Calculated properties

Task: estimate the PBEsol ΔSCF on r2SCAN+rVV10 geometries result for a C atom (bonded to H, 2 C and Hf; one of 10 alike) of intact adsorbed HfCp2Me2 on Mo(110) surface with a 1/2 ML (2×1) oxygen overlayer in threefold sites (areal coverage of 0.89 per square nanometer) (remark: its lab check passed, but had no case like this; at best metastable, as a reacted form is lower; the hole is probably overscreened in this small cell; a charge-transfer final state, so the main line may lie higher).
Answer: C 1s BE (vs. EF, one-point calibration to experiment) 285.34 eV

Q: What does CCSD(T)//PBE0-D3(BJ) give for the gas-phase reaction FeCp2 + H2O → FeCp(OH) + CpH (remark: not checked against measurements; a large T1 diagnostic)?
A: The reaction enthalpy ΔHr at T = 298 K is 187.8 kJ mol⁻¹.

Task: estimate the ωB97M-V//ωB97X-D3(BJ) result for the gas-phase dissociative electron attachment e⁻ + CrS3 → CrS2 + S⁻ (remark: not checked against measurements; unsure, as CCSD(T) disagrees; spin-contaminated).
Answer: thermodynamic threshold (T = 0 K) 0.71 eV

Task: estimate the HSE06 (partly with r2SCAN force constants) + T-matrix and Boltzmann transport result for the point defect Li_i in α-gallium sesquioxide (defect charge +1, concentration 1e20 cm⁻³, carrier-phonon scattering not included) (remark: the same calculation in r2SCAN missed its lab check on dopants that give free carriers; the defect's scattering is probably a little low).
Answer: lattice thermal conductivity perpendicular to the c axis at 300 K 13.4 W/mK and κph(300 K) along c 14.6 W/mK

Q: What does PBE0-D3(BJ) on r2SCAN+rVV10 geometries give for the reaction Si-N + NH3 → Si-NH2 + H-N of one molecule with one Si-N bond in non-crystalline SiOCN with 11 atom % H (represented by Si40O40N18C10H14) (single representative site, bond length 1.77 Å, nearest neighbors 1 O, 2 N and 1 C for the attacked Si and 3 Si for the leaving N, Si–N–Si angles of 107° and 122° with the breaking bond) (remark: barely checked against measurements; the glass is a bond-switching model; probably about 0.2 eV too low, to judge by coupled cluster on molecules; leaves out any barrier to the bond's final parting)?
A: The ΔE‡ (relative to the separated gas molecule and glass) is 3.44 eV.

Q: What does rev-vdW-DF2 on r2SCAN+rVV10 geometries give for one Y atom on free-standing monolayer 1H-WS2 with two S vacancies, one in each face and as close as they can be (remark: not checked against measurements)?
A: The out-of-plane migration barrier through the layer from the landing site is 5.78 eV.

Q: What does rev-vdW-DF2 give for TMA on the clean Au(111) surface (undissociated, 0.86 molecules/nm²) (remark: the same calculation in r2SCAN+rVV10 missed its lab check; the real surface's reconstruction is left out; counts from the monomer, though the vapour can be largely dimers)?
A: The adsorption energy (negative if bound) is -0.77 eV.

Task: estimate the DFT-PBEsol result for wurtzite AlN doped with 33.3% In on the cation sites (zero external stress, random alloy modelled by one Al32In16N48 SQS, no domain walls) (remark: the same calculation in r2SCAN+rVV10 missed its lab check).
Answer: d33 5.9 pm/V, d31 -2.8 pm/V, d15 -4.9 pm/V and d33,f piezo coefficient of a clamped thin film (c-axis direction) 4.14 pm/V